Si0.5Ge0.5(100)-(2×1), with one H on each dimer atom, then modified (H replaced by F: 1.6 per nm²), recoil ejection of F from the surface, 1.22 nm² slab at 0 K, outermost F with 1 bond to substrate Si, launched at 6.783 eV along the outward normal, single run
functional: r²SCAN molecular dynamics
force pulling the F back (at 6.78 fs): 3.88 eV/Å
force pulling the F back (at 14.9 fs): 2.91 eV/Å
force pulling the F back (at 23.9 fs): 2.16 eV/Å
force pulling the F back (at 35.9 fs): 1.10 eV/Å
force pulling the F back (at 49.4 fs): 0.45 eV/Å
force pulling the F back (at 65.9 fs): 0.31 eV/Å

(100) face of silicon, 2×1 reconstructed and covered with one chlorine per dimer atom, after 0.8 chlorine atoms per square nanometer are swapped for fluorine, recoil ejection of F from the surface, 6.88 eV F recoil perpendicular to and away from the surface, site 0.44 Å below the outermost atom, 1 F–Si surface bond, cell area 1.18 nm², 0 K, one run
functional: r²SCAN molecular dynamics
force pulling the F back (at 6.75 fs): 4.10 eV/Å
force pulling the F back (at 14.91 fs): 3.13 eV/Å
force pulling the F back (at 25.34 fs): 2.22 eV/Å
force pulling the F back (at 36.36 fs): 1.16 eV/Å
force pulling the F back (at 52.53 fs): 0.41 eV/Å